triclinic LaY5Ni4Au4 in P1, triclinic by HSE06 → energy of formation -0.66 eV/atom
Mo3WO6 in R3 by GGA-PBEsol → energy of formation -1.81 eV/atom
orthorhombic WVS4 in Pmma, orthorhombic, two-dimensional crystal, 1-layer by BEEF-vdW → energy of formation -0.81 eV/atom
trigonal SrAu2AgZn2 in P-3m1, trigonal by PET-MAD-S 1.6 (machine-learned potential) → energy of formation -0.45 eV/atom
Ca5Au4In in P4/mmm by LDA (remark: doubtful: it includes the strain energy of another functional's geometry) → energy of formation -0.75 eV/atom
six-layer hexagonal barium ruthenium trioxide by GGA-PBEsol → energy of formation -1.94 eV/atom
orthorhombic InGa2As3 in C222_1, orthorhombic by HSE06 → energy of formation -0.42 eV/atom
tetragonal ZrPt6Ag in P4/mmm, tetragonal by LDA → energy of formation -0.56 eV/atom
NbPtS2TeSe in P1 by r2SCAN+D3(BJ) → energy of formation -0.66 eV/atom
D03 Fe3Ge by PET-OMat-S (machine-learned potential) → energy of formation -0.10 eV/atom
orthorhombic Ag2Zn4AlGaO8 in Amm2, orthorhombic by PBEsol+D3(BJ) (remark: doubtful: it includes the strain energy of another functional's geometry) → energy of formation -1.41 eV/atom
triclinic BiSb2GaTe6 in P1, triclinic, two-dimensional crystal, 1-layer by rVV10 → energy of formation -0.07 eV/atom
tetragonal NiMoB in P4/nbm, tetragonal by PET-OMat-S (machine-learned potential) → energy of formation -0.22 eV/atom
rhombohedral Li2BaCd2Ge2 in R-3m, rhombohedral by r2SCAN-L (remark: doubtful: it includes the strain energy of another functional's geometry) → energy of formation -0.45 eV/atom
tetragonal Rh2CoAl3 in P4/mmm, tetragonal by vdW-DF2 (remark: doubtful: it includes the strain energy of another functional's geometry) → energy of formation -0.84 eV/atom
monoclinic Pb6S2SeTe3 in C2/m, monoclinic by LDA (remark: doubtful: it includes the strain energy of another functional's geometry) → energy of formation -0.45 eV/atom
TiAuZn2 in Fm-3m by GGA-PBEsol → energy of formation -0.25 eV/atom
monoclinic SnGeSTe in Pm, monoclinic, two-dimensional crystal, 1-layer by r²SCAN (remark: doubtful: it includes the strain energy of another functional's geometry) → energy of formation -0.17 eV/atom
rhombohedral Na2TcI6 in R-3, rhombohedral by vdW-DF3-opt1 → energy of formation -0.86 eV/atom
K4TlInCl6 in C2/m by r²SCAN → energy of formation -1.84 eV/atom
trigonal GdLa2O3 in P-3m1, trigonal by SevenNet-l3i5 (machine-learned potential) → energy of formation -2.84 eV/atom
triclinic SiAsS in P-1, triclinic by revTPSS (remark: doubtful: it includes the strain energy of another functional's geometry) → energy of formation -0.34 eV/atom
spinel FeRh2S4 by optB88-vdW → energy of formation -0.64 eV/atom
tetragonal Sr2AgCuO4 in P4/mmm, tetragonal by r²SCAN → energy of formation -1.84 eV/atom
monoclinic BaIn4Sb2 in C2/m, monoclinic by GGA-PBEsol → energy of formation -0.29 eV/atom
rhombohedral Zr2Nb3Fe in R-3m, rhombohedral by HSE06 (remark: doubtful: it includes the strain energy of another functional's geometry) → energy of formation 0.15 eV/atom
triclinic BiSb3Ge2O10 in P1, triclinic by GGA-PBEsol → energy of formation -1.51 eV/atom
rhombohedral MgCoO3 in R-3, rhombohedral by GGA-PBEsol → energy of formation -1.69 eV/atom
Ta14SiGe in Cmmm by BEEF-vdW (remark: doubtful: it includes the strain energy of another functional's geometry) → energy of formation -0.01 eV/atom
orthorhombic Ta3Ir5 in Pbam, orthorhombic by r²SCAN (remark: doubtful) → energy of formation -0.65 eV/atom
K2SrCd2O4 in C2/m by r²SCAN → energy of formation -1.67 eV/atom
triclinic Mg3CdTi4N8 in P1, triclinic by optB88-vdW (remark: doubtful: it includes the strain energy of another functional's geometry) → energy of formation -1.58 eV/atom